DFT results

1. Os(0001)/orthorhombic perovskite-type LaInO3(100) interface: r²SCAN+rVV10 (remark: this method failed a lab check: a work of adhesion's change between two substrates) work of separation 2.10 J m⁻², adhesion energy Wad (capped at twice the metal's surface energy) 2.10 J m⁻², contact angle 115 degrees
2. Au(111)/zircon-type YVO4(100) interface: r²SCAN+rVV10 film–substrate separation 2.25 Å
3. TiSb2/InAs(001): r2SCAN interfacial energy 0.77 J m⁻²
4. a-Ge0.7Al0.3O1.85 in contact with GaN: r²SCAN with hybrid band edges (remark: a learned potential made the glass; this method failed a lab check: barrier for electrons) conduction-band edge of Ge0.7Al0.3O1.85 above that of GaN 1.619 eV
5. YCu2 on ZnO(10-10): r2SCAN interfacial energy -1.46 J m⁻²
6. TiAl(101)/rutile-type MgF2(100) interface: r²SCAN+rVV10 with HSE06 band edges n-type SBH 2.22 eV
7. Ca2Sn(001) [Pnma]/MgS(100) [Fm-3m] stack: r²SCAN+rVV10 with HSE06 band edges valence-band edge of Ca2Sn above that of MgS 2.99 eV, conduction-band edge of Ca2Sn above that of MgS -0.46 eV
8. ScGa2/c-BN(001): r²SCAN with HSE06 band edges (remark: this method failed its lab check) n-type SBH 3.08 eV, p-type SBH 2.70 eV
9. Si2CN4(100) [Aea2]/La2SiO5(010) [P2_1/c] stack: r²SCAN+rVV10 with HSE06 band edges valence-band edge of Si2CN4 above that of La2SiO5 0.76 eV, conduction-band edge of Si2CN4 above that of La2SiO5 0.29 eV
10. ZrSe3(001) [P2_1/m] covered by Sb2Te3(0001) [R-3m]: r²SCAN+rVV10 work of separation 0.30 J m⁻², shortest film–substrate distance 3.81 Å, interface dipole potential step ΔV -0.08 eV
11. Si(110) [Fd-3m] covered by RbPrSe2(10-14) [R-3m]: r²SCAN+rVV10 work of separation 0.72 J m⁻², shortest film–substrate distance 2.36 Å, interface dipole potential step ΔV -1.53 eV
12. HfPdSn(110) [F-43m] covered by La2Zr2O7(110) [Fd-3m]: r²SCAN+rVV10 work of separation 1.22 J m⁻², shortest film–substrate distance 1.95 Å, interface dipole potential step ΔV -1.59 eV
13. TiSi2(001) [Fddd]/Ga2AsP(001) [P-4m2] [zincblende (100)] interface: r²SCAN+rVV10 with HSE06 band edges (remark: this method failed a lab check: a barrier's change between two metals on one substrate) n-type SBH 1.11 eV, p-type SBH 0.65 eV
14. beryllium substituted for gallium or indium at the interface between In0.5Ga0.5P and the GaAs(001) substrate, 1.56 x 10^14 cm^-2: r2SCAN energy difference ΔE (Ga site in the bulk-like region of In0.5Ga0.5P minus main interfacial site) 0.21 eV
15. Ga0.8125Al0.1875Sb/Ga0.9375In0.0625Sb heterojunction (substrate: InAs(001)): HSE06 + spin-orbit coupling conduction-band edge of Ga0.9375In0.0625Sb above that of Ga0.8125Al0.1875Sb -0.189 eV, valence-band edge of Ga0.8125Al0.1875Sb above that of Ga0.9375In0.0625Sb -0.105 eV, calculated bandgap of Ga0.8125Al0.1875Sb 0.810 eV, calculated bandgap of Ga0.9375In0.0625Sb 0.516 eV
16. PtTeSe on HfS2: HSE06 with r²SCAN's spin-orbit shift calculated bandgap of HfS2 2.007 eV, calculated bandgap of PtTeSe 1.131 eV